First-principles data

According to r²SCAN, EuSnF7 in P2_1 has a calculated energy band gap of 0.9 eV.

At the r²SCAN level, Lu3ScO6 in R-3 shows a % change in a per 1% change in cell volume of 0.31 and a % change in c per 1% change in cell volume of 0.38.